Relaxed structures from a DFT study of interstitial N at the threading edge (a-type) dislocation in GaN (P63mc)

They can include metastable forms and reference structures, such as a clean host or a free molecule. Learned potentials proposed many of the starting structures, and made any amorphous part.

The defect in the perfect supercell (Ga336N337, charge -1), relaxed in r2SCAN:
673
Lattice="17.5099 -19.2996 0 20.6935 19.2996 0 0 0 10.3674" pbc="T T T"
N 17.511 -15.185 0.028
Ga 11.138 -11.943 0
Ga 23.884 -11.941 0.001
Ga 12.719 -9.162 0
Ga 15.916 -9.17 -0.001
Ga 19.105 -9.17 0
Ga 22.302 -9.161 0.001
Ga 25.474 -9.185 -0.001
Ga 14.323 -6.421 -0.001
Ga 17.51 -6.42 -0.001
Ga 20.698 -6.42 0
Ga 23.886 -6.42 0
Ga 15.917 -3.668 -0.001
Ga 19.103 -3.668 0
Ga 22.29 -3.669 -0.001
Ga 17.51 -0.916 -0.001
Ga 20.696 -0.916 -0.001
Ga 15.789 -14.533 0.096
Ga 19.232 -14.532 0.096
N 17.51 -17.535 1.876
N 22.314 -14.696 1.949
N 17.511 -11.93 1.947
N 7.957 -6.434 1.949
N 30.246 -6.438 1.949
N 6.366 -3.681 1.946
N 9.547 -3.672 1.95
N 28.656 -3.677 1.949
N 31.837 -3.684 1.946
N 1.6 -0.963 1.932
N 36.604 -0.963 1.932
N 4.774 -0.926 1.94
N 7.957 -0.919 1.947
N 30.247 -0.922 1.947
N 33.43 -0.928 1.939
N 3.184 1.844 1.927
N 6.367 1.839 1.948
N 28.656 1.836 1.95
N 31.838 1.836 1.948
N 35.02 1.842 1.927
N 33.4 4.601 1.948
N 14.325 10.1 1.95
N 17.509 10.095 1.948
N 20.694 10.094 1.948
N 23.879 10.096 1.948
N 27.061 10.102 1.95
N 15.916 12.849 1.947
N 19.101 12.845 1.945
N 22.287 12.845 1.945
N 25.472 12.851 1.947
N 17.505 15.596 1.943
N 20.694 15.593 1.938
N 23.882 15.597 1.943
N 15.799 -14.619 2.047
N 19.221 -14.618 2.047
N 11.135 -11.94 1.953
N 14.303 -11.903 1.952
N 20.719 -11.902 1.952
N 23.886 -11.937 1.954
N 9.546 -9.187 1.951
N 12.721 -9.167 1.953
N 15.914 -9.171 1.953
N 19.107 -9.171 1.954
N 22.301 -9.166 1.954
N 25.476 -9.184 1.952
N 11.136 -6.422 1.951
N 14.323 -6.421 1.953
N 17.511 -6.42 1.953
N 20.698 -6.42 1.953
N 23.886 -6.421 1.953
N 27.065 -6.431 1.951
N 12.731 -3.669 1.952
N 15.917 -3.668 1.953
N 19.104 -3.668 1.953
N 22.29 -3.669 1.953
N 25.475 -3.671 1.951
N 11.14 -0.917 1.95
N 14.325 -0.916 1.952
N 17.51 -0.916 1.953
N 20.696 -0.916 1.952
N 23.881 -0.917 1.952
N 27.065 -0.919 1.95
N 9.549 1.838 1.95
N 12.733 1.838 1.952
N 15.917 1.837 1.952
N 19.103 1.837 1.952
N 22.288 1.836 1.952
N 25.473 1.836 1.951
N 7.968 4.598 1.951
N 11.145 4.594 1.951
N 14.326 4.591 1.952
N 17.51 4.59 1.951
N 20.695 4.589 1.951
N 23.878 4.589 1.951
N 27.06 4.591 1.951
N 30.237 4.595 1.95
N 12.735 7.348 1.951
N 15.918 7.344 1.951
N 19.102 7.342 1.95
N 22.286 7.342 1.95
N 25.47 7.345 1.95
N 28.651 7.35 1.951
N 9.554 7.354 1.952
N 11.145 10.108 1.951
Ga 17.511 -15.592 2.266
Ga 1.598 0.898 2.546
Ga 36.607 0.897 2.546
Ga 14.292 -15.625 2.613
Ga 20.729 -15.624 2.613
Ga 12.735 -12.862 2.588
Ga 22.286 -12.86 2.589
Ga 15.9 -12.81 2.624
Ga 19.121 -12.809 2.624
Ga 11.141 -10.104 2.591
Ga 14.316 -10.082 2.595
Ga 17.51 -10.095 2.586
Ga 20.705 -10.081 2.595
Ga 23.881 -10.103 2.592
Ga 27.062 -10.109 2.591
Ga 28.654 -7.354 2.589
Ga 9.549 -7.35 2.59
Ga 12.729 -7.337 2.592
Ga 15.917 -7.339 2.592
Ga 19.103 -7.339 2.592
Ga 22.292 -7.336 2.593
Ga 25.473 -7.348 2.591
Ga 4.779 -4.609 2.585
Ga 7.957 -4.595 2.587
Ga 11.138 -4.587 2.59
Ga 14.324 -4.587 2.591
Ga 17.51 -4.586 2.592
Ga 20.696 -4.587 2.592
Ga 23.883 -4.587 2.592
Ga 27.065 -4.593 2.59
Ga 30.247 -4.598 2.587
Ga 3.189 -1.859 2.581
Ga 35.016 -1.86 2.58
Ga 6.362 -1.839 2.583
Ga 9.545 -1.835 2.588
Ga 12.731 -1.833 2.59
Ga 15.917 -1.833 2.591
Ga 19.103 -1.833 2.592
Ga 22.289 -1.834 2.591
Ga 25.475 -1.835 2.59
Ga 28.659 -1.839 2.588
Ga 31.842 -1.842 2.582
Ga 4.765 0.918 2.575
Ga 7.952 0.92 2.587
Ga 11.138 0.92 2.59
Ga 14.323 0.92 2.591
Ga 17.509 0.92 2.591
Ga 20.696 0.92 2.591
Ga 23.882 0.919 2.59
Ga 27.067 0.918 2.589
Ga 30.252 0.917 2.587
Ga 33.44 0.916 2.575
Ga 6.375 3.678 2.591
Ga 9.551 3.676 2.59
Ga 12.732 3.675 2.59
Ga 15.917 3.674 2.591
Ga 19.102 3.673 2.591
Ga 22.288 3.673 2.59
Ga 25.472 3.673 2.59
Ga 28.654 3.674 2.59
Ga 31.83 3.676 2.59
Ga 7.959 6.435 2.591
Ga 11.141 6.431 2.59
Ga 14.324 6.429 2.59
Ga 17.509 6.427 2.59
Ga 20.695 6.427 2.589
Ga 23.88 6.427 2.589
Ga 27.064 6.429 2.59
Ga 30.246 6.432 2.59
Ga 12.733 9.185 2.59
Ga 15.917 9.182 2.589
Ga 19.102 9.18 2.588
Ga 22.287 9.18 2.588
Ga 25.472 9.182 2.589
Ga 28.655 9.187 2.59
Ga 14.324 11.938 2.588
Ga 17.509 11.934 2.586
Ga 20.694 11.933 2.585
Ga 23.88 11.935 2.586
Ga 27.063 11.94 2.588
Ga 15.915 14.689 2.585
Ga 19.101 14.687 2.581
Ga 22.287 14.687 2.581
Ga 20.694 17.439 2.572
N 17.511 -15.631 4.417
N 12.735 -12.865 4.544
N 22.287 -12.863 4.544
N 11.142 -10.106 4.544
N 14.321 -10.09 4.547
N 17.511 -10.086 4.542
N 20.7 -10.089 4.547
N 23.88 -10.103 4.545
N 27.061 -10.109 4.544
N 9.551 -7.351 4.543
N 28.653 -7.355 4.542
N 12.731 -7.34 4.545
N 15.917 -7.336 4.545
N 19.104 -7.336 4.545
N 22.29 -7.338 4.545
N 25.472 -7.349 4.544
N 4.781 -4.609 4.537
N 7.959 -4.598 4.54
N 11.14 -4.589 4.543
N 14.325 -4.585 4.544
N 17.51 -4.584 4.545
N 20.696 -4.585 4.545
N 23.881 -4.587 4.544
N 27.063 -4.594 4.543
N 30.244 -4.601 4.54
N 3.191 -1.859 4.531
N 35.013 -1.86 4.531
N 6.368 -1.843 4.536
N 9.549 -1.836 4.541
N 12.732 -1.833 4.543
N 15.917 -1.832 4.544
N 19.103 -1.832 4.545
N 22.288 -1.833 4.544
N 25.473 -1.835 4.543
N 28.655 -1.84 4.541
N 31.836 -1.846 4.536
N 1.613 0.891 4.489
N 4.776 0.912 4.532
N 7.957 0.919 4.54
N 11.14 0.921 4.543
N 14.325 0.921 4.544
N 17.51 0.921 4.544
N 20.695 0.921 4.544
N 23.88 0.92 4.544
N 27.065 0.918 4.543
N 30.248 0.916 4.54
N 33.429 0.91 4.531
N 36.592 0.89 4.489
N 6.369 3.678 4.545
N 9.55 3.676 4.543
N 12.733 3.675 4.543
N 15.917 3.675 4.544
N 19.102 3.674 4.544
N 22.287 3.674 4.543
N 25.471 3.673 4.543
N 28.654 3.674 4.543
N 31.836 3.675 4.545
N 7.96 6.435 4.544
N 11.141 6.431 4.543
N 14.325 6.429 4.543
N 17.509 6.427 4.543
N 20.694 6.427 4.542
N 23.879 6.427 4.543
N 27.063 6.429 4.543
N 30.246 6.432 4.544
N 12.733 9.185 4.543
N 15.916 9.182 4.542
N 19.101 9.18 4.541
N 22.287 9.18 4.541
N 25.472 9.182 4.542
N 28.655 9.186 4.543
N 14.323 11.937 4.541
N 17.508 11.934 4.539
N 20.694 11.933 4.538
N 23.88 11.934 4.539
N 27.064 11.939 4.541
N 15.914 14.689 4.537
N 19.1 14.686 4.533
N 22.288 14.686 4.533
N 20.694 17.439 4.522
N 14.308 -15.636 4.554
N 20.714 -15.635 4.554
N 15.918 -12.825 4.561
N 19.103 -12.825 4.562
Ga 17.51 -17.47 5.058
Ga 15.94 -14.707 5.101
Ga 19.081 -14.707 5.101
Ga 22.28 -14.703 5.194
Ga 11.147 -11.948 5.182
Ga 14.322 -11.935 5.19
Ga 17.511 -11.925 5.198
Ga 20.699 -11.934 5.19
Ga 23.874 -11.946 5.182
Ga 9.552 -9.19 5.182
Ga 12.731 -9.18 5.184
Ga 15.918 -9.179 5.183
Ga 19.103 -9.178 5.184
Ga 22.29 -9.179 5.184
Ga 25.47 -9.188 5.183
Ga 7.959 -6.435 5.18
Ga 11.139 -6.427 5.182
Ga 14.324 -6.425 5.183
Ga 17.51 -6.424 5.184
Ga 20.696 -6.424 5.184
Ga 23.882 -6.426 5.183
Ga 27.063 -6.432 5.182
Ga 30.245 -6.437 5.18
Ga 6.365 -3.679 5.177
Ga 9.547 -3.673 5.18
Ga 12.731 -3.671 5.182
Ga 15.917 -3.67 5.183
Ga 19.103 -3.67 5.184
Ga 22.289 -3.671 5.183
Ga 25.474 -3.673 5.182
Ga 28.657 -3.677 5.18
Ga 31.839 -3.681 5.176
Ga 1.592 -0.931 5.157
Ga 4.771 -0.922 5.172
Ga 7.953 -0.918 5.178
Ga 11.138 -0.917 5.181
Ga 14.323 -0.916 5.183
Ga 17.51 -0.916 5.183
Ga 20.696 -0.917 5.183
Ga 23.882 -0.918 5.182
Ga 27.067 -0.919 5.181
Ga 30.251 -0.921 5.178
Ga 33.433 -0.924 5.172
Ga 36.613 -0.932 5.157
Ga 3.174 1.83 5.172
Ga 6.358 1.837 5.177
Ga 9.544 1.838 5.181
Ga 12.73 1.838 5.182
Ga 15.916 1.837 5.183
Ga 19.102 1.837 5.183
Ga 22.289 1.837 5.182
Ga 25.475 1.836 5.182
Ga 28.661 1.836 5.181
Ga 31.847 1.835 5.176
Ga 35.03 1.829 5.172
Ga 7.955 4.595 5.183
Ga 11.139 4.593 5.182
Ga 14.324 4.592 5.182
Ga 17.509 4.591 5.182
Ga 20.695 4.591 5.182
Ga 23.881 4.591 5.182
Ga 27.066 4.591 5.182
Ga 30.25 4.592 5.183
Ga 33.434 4.595 5.194
Ga 12.732 7.348 5.182
Ga 15.917 7.346 5.181
Ga 19.102 7.345 5.181
Ga 22.288 7.345 5.181
Ga 25.473 7.346 5.181
Ga 28.657 7.348 5.182
Ga 9.548 7.352 5.183
Ga 11.142 10.107 5.182
Ga 14.325 10.102 5.18
Ga 17.509 10.099 5.179
Ga 20.695 10.099 5.179
Ga 23.88 10.1 5.179
Ga 27.064 10.103 5.18
Ga 15.917 12.855 5.177
Ga 19.102 12.853 5.175
Ga 22.287 12.854 5.175
Ga 25.471 12.856 5.178
Ga 17.509 15.608 5.172
Ga 20.694 15.609 5.169
Ga 23.879 15.61 5.172
N 17.51 -17.564 6.985
N 15.923 -14.681 7.068
N 19.098 -14.68 7.068
N 22.275 -14.701 7.146
N 11.142 -11.944 7.136
N 14.315 -11.928 7.136
N 17.511 -11.923 7.144
N 20.706 -11.927 7.136
N 23.88 -11.942 7.136
N 9.549 -9.189 7.135
N 12.727 -9.176 7.135
N 15.917 -9.175 7.136
N 19.104 -9.174 7.137
N 22.294 -9.175 7.136
N 25.473 -9.186 7.136
N 7.958 -6.435 7.133
N 11.138 -6.425 7.135
N 14.324 -6.423 7.136
N 17.511 -6.422 7.136
N 20.698 -6.422 7.137
N 23.884 -6.424 7.136
N 27.064 -6.431 7.135
N 30.245 -6.438 7.133
N 6.366 -3.68 7.13
N 9.547 -3.673 7.133
N 12.732 -3.67 7.135
N 15.917 -3.669 7.136
N 19.103 -3.669 7.136
N 22.289 -3.67 7.136
N 25.474 -3.672 7.135
N 28.656 -3.677 7.133
N 31.837 -3.683 7.13
N 1.598 -0.958 7.106
N 36.606 -0.959 7.106
N 4.774 -0.924 7.126
N 7.956 -0.918 7.131
N 11.139 -0.917 7.134
N 14.324 -0.916 7.136
N 17.51 -0.916 7.136
N 20.696 -0.917 7.136
N 23.881 -0.918 7.135
N 27.066 -0.919 7.134
N 30.248 -0.922 7.131
N 33.43 -0.926 7.126
N 3.174 1.836 7.127
N 6.361 1.837 7.13
N 9.546 1.838 7.134
N 12.731 1.838 7.135
N 15.917 1.837 7.136
N 19.103 1.836 7.136
N 22.288 1.836 7.136
N 25.474 1.836 7.135
N 28.659 1.836 7.134
N 31.844 1.835 7.13
N 35.03 1.835 7.126
N 7.955 4.596 7.136
N 11.14 4.593 7.135
N 14.325 4.591 7.135
N 17.51 4.59 7.135
N 20.695 4.589 7.135
N 23.88 4.589 7.135
N 27.065 4.591 7.135
N 30.25 4.593 7.135
N 33.439 4.596 7.145
N 12.733 7.347 7.135
N 15.917 7.344 7.134
N 19.102 7.342 7.134
N 22.287 7.342 7.134
N 25.471 7.344 7.134
N 28.654 7.348 7.135
N 9.551 7.352 7.136
N 11.144 10.107 7.135
N 14.325 10.099 7.133
N 17.509 10.095 7.132
N 20.694 10.094 7.131
N 23.879 10.096 7.132
N 27.062 10.101 7.133
N 15.916 12.85 7.13
N 19.101 12.845 7.128
N 22.287 12.845 7.128
N 25.472 12.851 7.13
N 17.506 15.597 7.123
N 20.694 15.593 7.121
N 23.882 15.598 7.123
Ga 17.511 -15.705 7.593
Ga 1.579 0.897 7.74
Ga 36.625 0.896 7.739
Ga 14.376 -15.617 7.766
Ga 20.645 -15.616 7.766
Ga 12.74 -12.865 7.777
Ga 15.918 -12.863 7.756
Ga 19.103 -12.863 7.756
Ga 22.282 -12.863 7.778
Ga 11.144 -10.107 7.774
Ga 14.324 -10.096 7.773
Ga 17.511 -10.096 7.783
Ga 20.697 -10.095 7.774
Ga 23.878 -10.105 7.775
Ga 27.06 -10.11 7.774
Ga 9.55 -7.351 7.773
Ga 28.654 -7.354 7.773
Ga 12.731 -7.342 7.774
Ga 15.917 -7.342 7.776
Ga 19.103 -7.342 7.776
Ga 22.29 -7.342 7.775
Ga 25.472 -7.349 7.774
Ga 4.779 -4.609 7.766
Ga 7.957 -4.596 7.771
Ga 11.139 -4.589 7.773
Ga 14.324 -4.588 7.775
Ga 17.51 -4.588 7.775
Ga 20.696 -4.588 7.775
Ga 23.882 -4.589 7.774
Ga 27.065 -4.594 7.773
Ga 30.247 -4.598 7.771
Ga 3.185 -1.858 7.757
Ga 35.019 -1.86 7.756
Ga 6.361 -1.839 7.768
Ga 9.545 -1.835 7.771
Ga 12.73 -1.834 7.774
Ga 15.916 -1.834 7.775
Ga 19.103 -1.834 7.775
Ga 22.289 -1.834 7.775
Ga 25.475 -1.835 7.774
Ga 28.659 -1.838 7.771
Ga 31.843 -1.841 7.768
Ga 4.76 0.92 7.768
Ga 7.948 0.921 7.771
Ga 11.136 0.921 7.773
Ga 14.323 0.92 7.774
Ga 17.509 0.92 7.775
Ga 20.696 0.92 7.775
Ga 23.882 0.919 7.774
Ga 27.069 0.919 7.773
Ga 30.256 0.918 7.77
Ga 33.445 0.918 7.768
Ga 6.353 3.676 7.771
Ga 9.543 3.676 7.773
Ga 12.73 3.675 7.774
Ga 15.916 3.674 7.774
Ga 19.102 3.673 7.774
Ga 22.288 3.673 7.774
Ga 25.475 3.673 7.773
Ga 28.662 3.674 7.773
Ga 31.851 3.674 7.771
Ga 7.955 6.434 7.774
Ga 11.139 6.431 7.774
Ga 14.324 6.428 7.774
Ga 17.509 6.427 7.773
Ga 20.695 6.427 7.773
Ga 23.881 6.427 7.773
Ga 27.066 6.428 7.773
Ga 30.25 6.431 7.773
Ga 12.732 9.185 7.773
Ga 15.916 9.182 7.772
Ga 19.102 9.18 7.771
Ga 22.287 9.18 7.771
Ga 25.473 9.182 7.772
Ga 28.656 9.186 7.773
Ga 14.324 11.938 7.771
Ga 17.508 11.934 7.769
Ga 20.694 11.933 7.768
Ga 23.88 11.935 7.769
Ga 27.064 11.939 7.771
Ga 15.916 14.69 7.766
Ga 19.101 14.686 7.763
Ga 22.288 14.687 7.763
Ga 20.694 17.44 7.75
N 17.511 -16.185 9.347
N 14.338 -15.603 9.726
N 20.684 -15.602 9.726
N 12.725 -12.854 9.731
N 22.297 -12.852 9.732
N 15.868 -12.752 9.703
N 19.154 -12.751 9.703
N 11.138 -10.101 9.728
N 14.307 -10.053 9.724
N 17.511 -10.075 9.733
N 20.715 -10.051 9.724
N 23.884 -10.099 9.729
N 27.063 -10.109 9.727
N 28.653 -7.355 9.726
N 9.55 -7.349 9.726
N 12.726 -7.327 9.726
N 15.917 -7.329 9.728
N 19.105 -7.329 9.728
N 22.296 -7.326 9.727
N 25.473 -7.346 9.727
N 4.792 -4.625 9.719
N 7.961 -4.597 9.724
N 11.139 -4.584 9.726
N 14.324 -4.582 9.728
N 17.51 -4.581 9.728
N 20.697 -4.581 9.728
N 23.883 -4.583 9.727
N 27.063 -4.593 9.726
N 30.243 -4.601 9.724
N 3.219 -1.904 9.707
N 34.985 -1.905 9.707
N 6.37 -1.843 9.721
N 9.549 -1.834 9.725
N 12.732 -1.831 9.727
N 15.917 -1.83 9.728
N 19.103 -1.83 9.728
N 22.288 -1.831 9.728
N 25.473 -1.834 9.726
N 28.655 -1.839 9.725
N 31.834 -1.846 9.721
N 1.662 0.765 9.688
N 36.543 0.765 9.688
N 4.771 0.92 9.72
N 7.956 0.92 9.724
N 11.14 0.921 9.726
N 14.324 0.922 9.727
N 17.51 0.922 9.728
N 20.695 0.921 9.728
N 23.881 0.92 9.727
N 27.065 0.919 9.726
N 30.249 0.916 9.724
N 33.434 0.918 9.72
N 6.371 3.676 9.724
N 9.551 3.676 9.726
N 12.733 3.675 9.727
N 15.917 3.674 9.727
N 19.102 3.674 9.727
N 22.287 3.673 9.727
N 25.471 3.673 9.726
N 28.654 3.673 9.726
N 31.834 3.673 9.724
N 7.964 6.435 9.727
N 11.143 6.431 9.727
N 14.325 6.428 9.727
N 17.509 6.426 9.726
N 20.694 6.426 9.726
N 23.879 6.426 9.726
N 27.062 6.428 9.726
N 30.243 6.432 9.727
N 12.732 9.183 9.726
N 15.915 9.179 9.725
N 19.101 9.178 9.724
N 22.287 9.178 9.724
N 25.472 9.18 9.725
N 28.654 9.185 9.726
N 14.319 11.932 9.723
N 17.505 11.928 9.722
N 20.694 11.927 9.721
N 23.882 11.929 9.722
N 27.068 11.934 9.723
N 15.903 14.673 9.719
N 19.095 14.671 9.716
N 22.293 14.672 9.716
N 20.694 17.403 9.706
Ga 17.51 -17.737 10.299
Ga 1.622 -1.018 10.349
Ga 36.583 -1.019 10.348
Ga 3.147 1.838 10.338
Ga 35.058 1.837 10.338
Ga 22.29 -14.702 10.363
Ga 14.294 -11.881 10.364
Ga 17.511 -11.933 10.354
Ga 20.728 -11.88 10.364
Ga 9.548 -9.188 10.365
Ga 7.958 -6.434 10.363
Ga 11.135 -6.42 10.366
Ga 27.065 -6.431 10.365
Ga 30.245 -6.438 10.363
Ga 6.366 -3.68 10.359
Ga 9.546 -3.671 10.364
Ga 12.731 -3.669 10.366
Ga 25.475 -3.67 10.366
Ga 28.657 -3.676 10.363
Ga 31.837 -3.682 10.359
Ga 4.769 -0.922 10.352
Ga 7.953 -0.917 10.361
Ga 11.138 -0.916 10.365
Ga 14.323 -0.916 10.366
Ga 23.882 -0.917 10.366
Ga 27.067 -0.918 10.364
Ga 30.25 -0.921 10.361
Ga 33.435 -0.924 10.352
Ga 6.356 1.838 10.361
Ga 9.544 1.838 10.364
Ga 12.73 1.838 10.366
Ga 15.916 1.838 10.366
Ga 19.102 1.837 10.366
Ga 22.289 1.837 10.366
Ga 25.475 1.836 10.365
Ga 28.661 1.836 10.364
Ga 31.849 1.835 10.361
Ga 7.957 4.595 10.365
Ga 11.139 4.593 10.365
Ga 14.324 4.591 10.366
Ga 17.509 4.59 10.366
Ga 20.695 4.59 10.366
Ga 23.881 4.59 10.365
Ga 27.066 4.591 10.365
Ga 30.249 4.593 10.364
Ga 33.425 4.596 10.362
Ga 12.732 7.347 10.366
Ga 15.916 7.344 10.365
Ga 19.102 7.343 10.364
Ga 22.288 7.343 10.364
Ga 25.472 7.344 10.365
Ga 28.655 7.348 10.365
Ga 9.551 7.352 10.366
Ga 11.143 10.107 10.365
Ga 14.323 10.099 10.364
Ga 17.508 10.095 10.363
Ga 20.694 10.094 10.362
Ga 23.88 10.096 10.363
Ga 27.064 10.1 10.364
Ga 15.912 12.845 10.362
Ga 19.1 12.843 10.359
Ga 22.288 12.843 10.359
Ga 25.476 12.847 10.362
Ga 17.496 15.581 10.357
Ga 20.694 15.582 10.352
Ga 23.892 15.582 10.357
